Simulation summary

the aqueous oxidation of the Ge-Si bond of GeH2(OH)-SiH3 (a cluster model of SiGe) by H2SO5, 3 further explicit waters, etchant at 1 mol/L, its parts already together, multistep oxidation by LC-ωPBE-D3(BJ)/SMD//B3LYP-D4 (remark: this method missed its lab check; ωB97M-V's barriers for Ge and SiGe are far above those from measured etch rates) → free energy of activation ΔG_act (25 °C, max. rise from reactants or any prior minimum) 99.3 kJ/mol, log₁₀(k_TST/s⁻¹) per bond (25 °C, [preassociated etchant] = 1 M) -4.6
aqueous-phase Si–N bond breaking by H3PO4 in silicon nitride modeled by the SiF3-NHSiH3 cluster, associative pathway, 2 additional explicit waters, etchant concentration 1 mol/L by ωB97M-V/SMD//B3LYP-D4 (remark: this method missed its lab check; rough, as its top isn't a saddle; ωB97M-V's Si-N barriers are far below those from measured etch rates) → Gibbs energy of activation at 25 °C taken as the largest increase from the reactants or any preceding minimum on or off the reaction path 47.3 kJ/mol, decadic logarithm of the Eyring–Polanyi rate per bond in s⁻¹ at 25 °C with etchant at 1 mol dm⁻³ 4.5
Ga–N bond cleavage in GaCl2(H2O)-NHGa(OH)2(H2O) (a cluster model of GaN) by HF2⁻ in aqueous solution, with 3 extra explicit water molecules and 1 M etchant, route where the new group first attaches to the metal by ωB97M-V/SMD//B3LYP-D4 (remark: this method missed its lab check; the metal has fewer neighbors than in many solids, so may react far more easily than its film; the metal may hold too few waters; ωB97M-V's barriers on metals are below measured ones; forms with a further bridge, which can be much lower, were left out) → free energy of activation ΔG_act (25 °C, max. rise from reactants or any prior minimum) 51.4 kJ/mol, decadic logarithm of the Eyring–Polanyi rate per bond in s⁻¹ at 25 °C with etchant at 1 mol dm⁻³ 3.8
the aqueous cleavage of the Si-N bond of SiF3-NHCH3 (a cluster model of SiCN) by H3PO4, 3 further explicit waters, etchant at 1 mol/L, associative path by PBE0-D3(BJ)/SMD//B3LYP-D4 (remark: this method missed its lab check; ωB97M-V's Si-N barriers are far below those from measured etch rates) → free energy of activation ΔG_act (25 °C, max. rise from reactants or any prior minimum) 62.9 kJ/mol, decadic logarithm of the Eyring–Polanyi rate per bond in s⁻¹ at 25 °C with etchant at 1 mol dm⁻³ 1.8
the aqueous oxidation of the Si-H bond of Si(SiH3)2(OH)-H (a cluster model of silicon) by H2SO5, 3 further explicit waters, etchant at 1 mol/L, its parts already together, an alternative to the lowest path found, one-step oxidation by PBE0-D3(BJ)/SMD//B3LYP-D4 (remark: this method missed its lab check) → free energy of activation ΔG_act (25 °C, max. rise from reactants or any prior minimum) 92.3 kJ/mol
the aqueous cleavage of the Si-O bond of SiF3-OHf(OH)3 (a cluster model of a silicate of Hf) by acid hydrolysis with H3O⁺, 3 further explicit waters, etchant at 1 mol/L, associative path by r2SCAN-D4/SMD//B3LYP-D4 (remark: this method missed its lab check; the metal has fewer neighbors than in many solids, so may react far more easily than its film; the metal may hold too few waters; forms with a further bridge, which can be much lower, were left out) → free energy of activation ΔG_act (25 °C, max. rise from reactants or any prior minimum) 38.6 kJ/mol, decadic logarithm of the Eyring–Polanyi rate per bond in s⁻¹ at 25 °C with etchant at 1 mol dm⁻³ 6.0
Zr–O bond cleavage in Zr(OH)3-OZr(OH)3 (a cluster model of ZrO2) by aqueous NH2OH attacking through its O atom, with 3 extra explicit water molecules and 1 M etchant, route where the new group first attaches to the metal by r2SCAN-D4/SMD//B3LYP-D4 (remark: this method missed its lab check; the metal has fewer neighbors than in many solids, so may react far more easily than its film; the metal may hold too few waters; ωB97M-V's barriers on metals are below measured ones; forms with a further bridge, which can be much lower, were left out) → free energy of activation ΔG_act (25 °C, max. rise from reactants or any prior minimum) 48.0 kJ/mol, decadic logarithm of the Eyring–Polanyi rate per bond in s⁻¹ at 25 °C with etchant at 1 mol dm⁻³ 4.4
wet-etch step in which H3PO4 in water breaks the Si-O bond of the SiO2 cluster model Si(OH)3-OSiH3, associative pathway, 2 additional explicit waters, etchant concentration 1 mol/L by ωB97M-V/SMD//B3LYP-D4 (remark: this method missed its lab check) → free energy of activation ΔG_act (25 °C, max. rise from reactants or any prior minimum) 64.4 kJ/mol, decadic logarithm of the Eyring–Polanyi rate per bond in s⁻¹ at 25 °C with etchant at 1 mol dm⁻³ 1.5, log_10 of the second-order transition-state theory rate constant per bond in M⁻¹ s⁻¹ (25 °C, dilute limit) 1.5
the aqueous cleavage of the Si-C bond of Si(OH)3-C2H5 (a cluster model of a low-k film, as made or after a plasma) by HF2⁻, 3 further explicit waters, etchant at 1 mol/L, an alternative to the lowest path found, dissociative path by PBE0-D3(BJ)/SMD//B3LYP-D4 (remark: this method missed its lab check; rough, as a constrained structure stands in for a saddle) → free energy of activation ΔG_act (25 °C, max. rise from reactants or any prior minimum) 173.7 kJ/mol
the aqueous cleavage of the Ge-O bond of Ge(OGeH3)(OH)2-OGeH3 (a cluster model of GeO2) by H2O2 (keeping its O-O bond), 3 further explicit waters, etchant at 1 mol/L, associative path by PBE0-D3(BJ)/SMD//B3LYP-D4 (remark: this method missed its lab check) → free energy of activation ΔG_act (25 °C, max. rise from reactants or any prior minimum) 55.1 kJ/mol, decadic logarithm of the Eyring–Polanyi rate per bond in s⁻¹ at 25 °C with etchant at 1 mol dm⁻³ 3.1
aqueous cleavage of the Ge-Ge bond of Ge(OH)3-GeH3 (a cluster model of germanium) by F⁻ with NH4⁺, 1 M pre-complexed etchant, +3 explicit H2O, associative route by ωB97M-V/SMD//B3LYP-D4 (remark: this method missed its lab check; ωB97M-V's barriers for Ge and SiGe are far above those from measured etch rates) → free energy of activation ΔG_act (25 °C, max. rise from reactants or any prior minimum) 133.6 kJ/mol, log₁₀(k_TST/s⁻¹) per bond (25 °C, [preassociated etchant] = 1 M) -10.6
aqueous Sn–N bond scission via acid hydrolysis with H3O⁺ in a SnF3-NHSn(OH)3 cluster representing the oxidized surface of tin nitride, hydrolysis reaction, 3 additional explicit waters, etchant concentration 1 mol/L by ωB97M-V/SMD//B3LYP-D4 (remark: this method missed its lab check; the metal has fewer neighbors than in many solids, so may react far more easily than its film; the metal may hold too few waters; ωB97M-V's barriers on metals are below measured ones; forms with a further bridge, which can be much lower, were left out) → free energy of activation ΔG_act (25 °C, max. rise from reactants or any prior minimum) 89.5 kJ/mol, decadic logarithm of the Eyring–Polanyi rate per bond in s⁻¹ at 25 °C with etchant at 1 mol dm⁻³ -2.9